compound  space group  case  theory  remark  result
Y3Ni2CuAl3  P-62m  (10-10) surface, 6.0 Å film  GGA-PBEsol  -  work function φ 2.98 eV
intermetallic Co3Ag2  P3m1  -  EAM (force field)  -  incompressibility 145 GPa
Ba6IrPt  R-3  -  HISS  -  computed E_gap 0.00 eV
Ta4NbV3C8 (tantalum niobium vanadium carbide)  Pmm2  boron replacing carbon (B_C) (site 4 of 6), 1 out of 16  rMS-RPBEl  -  DOS within ~0.4 eV of E_F 0.406 states/eV per atom
Sc2Pt3Al  R-3m  neutral O interstitial, 24-atom cell  GGA-PBEsol  -  DOS within ~0.4 eV of E_F 0.489 states/eV per atom
Ba3NiO4 (barium nickel oxide)  R-3c  titanium replacing nickel (Ti_Ni), 1 out of 4  HSE  doubtful  computed largest gap near E_F 2.004 eV
La8GeSe7  I4/mmm  -  SG4  -  DOS within ~0.4 eV of E_F 0.550 states/eV per atom
BaFeS2O8  P-3  neutral O vacancy (3-fold site), 36-atom cell  revPBE0  doubtful  computed largest gap near E_F 4.698 eV
TaSn2S4Se2  Cm  free-standing 2D crystal, layer number N = 1  rVV10  -  cleavage energy E_cl 0.35 J m⁻²
ordered LaZn2Sn0.5Ge1.5  P-4m2  neutral germanium vacancy (V_Ge) (5-fold site), supercell size: 30 atoms, reference: pure elements  HSE  doubtful: it includes the strain energy of another functional's geometry  formation energy -0.17 eV
Ru3GeSi2  P4/mmm  (110) surface plane, 4.2 Å thin film  HSE  -  DOS within ~0.2 eV of E_F 0.342 states/eV per atom
LaYP2 (lanthanum yttrium phosphide)  P4/mmm  barium replacing yttrium (Ba_Y), 1 out of 8  HSE  -  DOS within ~0.4 eV of E_F 0.264 states/eV per atom
intermetallic RuCu5  C2/m  (100) surface plane, 15.4 Å thin film  r2SCAN+SOC  -  work function φ 4.74 eV
intermetallic Sc2PdZn5  P21/m  neutral zinc vacancy (V_Zn) (10-fold site), supercell size: 32 atoms, reference: pure elements  r²SCAN  doubtful: it includes the strain energy of another functional's geometry  formation energy 0.60 eV
4H-Ag  -  (10-11) surface plane, 4.2 Å thin film  MS-PBEl  -  DOS within ~0.2 eV of E_F 0.298 states/eV per atom
ScGe2Sb3Te8  Cm  -  r2SCAN+rVV10  -  volume 30.2 Å³/atom
Cs2ZnCl2F3  Cmmm  -  SevenNet-l3i5 (machine-learned potential)  -  polycrystalline shear modulus in the Voigt-Reuss-Hill approximation 9.40 GPa; VRH-averaged elastic modulus E 24.56 GPa; maximum zone-centre phonon frequency ω_max of the modelled cell 451.0 cm⁻¹; polycrystalline Poisson's ratio ν (Hill average) 0.307; v_L (polycrystal) 2.948 km s⁻¹; transverse acoustic velocity v_T in polycrystalline form 1.556 km s⁻¹
HgZn2S2Se  R3m  Cl substituting for S (next to 4 Zn), 1 in 8  HSE  -  computed largest gap near E_F 0.722 eV; computed occupied-unoccupied gap 0.000 eV
intermetallic SrScHfPt2  I-4m2  -  r2SCAN+SOC  -  formation enthalpy -0.98 eV atom⁻¹
intermetallic Ca3Zn2Ga  P-3m1  -  BEEF-vdW  -  DOS within ~0.4 eV of E_F 0.571 states/eV per atom
HfNbS2Te2  P2/m  -  r2SCAN+D3(BJ)  -  formation enthalpy -1.14 eV atom⁻¹
RbNaCdO2 (rubidium sodium cadmium oxide)  C2/c  (001) surface plane, 4.8 Å thin film  r2SCAN+D3(BJ)-ATM  -  ionization potential 2.85 eV
W2MoTe6 (tungsten molybdenum telluride)  P-6m2  niobium replacing molybdenum (Nb_Mo), 1 out of 4  HSE  doubtful: it includes the strain energy of another functional's geometry  energy of substitution -0.49 eV
PdBiTe (palladium bismuth telluride)  P213  -  PET-OMAD-S (machine-learned potential)  -  volume 24.6 Å³/atom